Simulation summary

PET-MAD-S 1.6 (machine-learned potential) predicts that CaCuZn₂ in R3m has a bulk modulus of 52 GPa.
GGA-PBEsol gives Mn₄CN in Fdd2 a bulk modulus of 219 GPa.
rVV10 predicts that TlSiS3 in P-31m has a bulk modulus of 32 GPa.
GAM gives Sc₂Se₃ in C2/m a bulk modulus of 48 GPa.
GGA-PBEsol predicts that InGaAlP₃ in P3m1 has a bulk modulus of 78 GPa.
SevenNet-0 (machine-learned potential) gives Ba2LiAuAs2 in P-6m2 a bulk modulus of 42 GPa.
MACE-MPA-0 (machine-learned potential) predicts that CrSn₄ in Im3̄m has a bulk modulus of 48 GPa.
GGA-PBEsol gives ZrGe₂O₆ in P3̄1m a bulk modulus of 225 GPa.
SevenNet-0 (machine-learned potential) predicts that TaTiN2 in P31m has a bulk modulus of 259 GPa.
PET-MAD-S 1.6 (machine-learned potential) predicts that AgGa₃As₂S₂ in P4̄m2 has a bulk modulus of 63 GPa.
HSE gives SrCaAu₂Sn₂ in P3̄m1 a bulk modulus of 55 GPa.
MACE-MPA-0 (machine-learned potential) gives Hg₃Mg₃S₅Te in P3m1 a bulk modulus of 47 GPa.
GGA-PBEsol gives ScIn2N3 in Imm2 a bulk modulus of 140 GPa.
rVV10 gives Sn₃Te₂I₂ in C2/m a bulk modulus of 22 GPa.
HSE predicts that La₂AgIn₃ in P3m1 has a bulk modulus of 58 GPa.
SevenNet-l3i5 (machine-learned potential) gives BaAg₂Ga₂ in I4/mmm (remark: doubtful: it relaxed to a cell whose proportions differ from the given one's by over 8%) a bulk modulus of 50 GPa.
GGA-PBEsol predicts that CsAuF5 in C2/m has a bulk modulus of 18 GPa.
GGA-PBEsol gives NaSnGaF₆ in P312 a bulk modulus of 59 GPa.
LDA predicts that Ta₃Te in Pm3̄n has a bulk modulus of 203 GPa.
GGA-PBEsol gives Ba2SnO4 in Pbam a bulk modulus of 99 GPa.
PET-MAD-S 1.6 (machine-learned potential) gives KTlSi in P6̄m2 a bulk modulus of 25 GPa.
GGA-PBEsol gives Y3NiGa3Si2 in P-62m a bulk modulus of 95 GPa.
GGA-PBEsol gives Ta₂ZrV₂N₅ in P3m1 a bulk modulus of 321 GPa.
MACE-MPA-0 (machine-learned potential) gives Rh₄Pt in I4/m a bulk modulus of 279 GPa.
HSE predicts that KLaGeF₆ in P3 has a bulk modulus of 37 GPa.
GGA-PBEsol predicts that Pb3ZnSTe2Se in Pm has a bulk modulus of 32 GPa.
PET-OMAD-S (machine-learned potential) gives InScO₃ in P6₃/mmc (constrained to the InGaO₃ lattice) a bulk modulus of 243 GPa.
GGA-PBEsol gives Hf3Ru2Co in P4/mmm a bulk modulus of 200 GPa.
HSE06+D3(BJ) gives Al2Se2S in Cm a bulk modulus of 49 GPa.
GGA-PBEsol predicts that Y₂AlGaW₂O₁₂ in P3̄ has a bulk modulus of 103 GPa.
LDA gives MgRhSb in F4̄3m a bulk modulus of 115 GPa.
SG4 predicts that Sr6SnGeNF in F-43m has a bulk modulus of 40 GPa.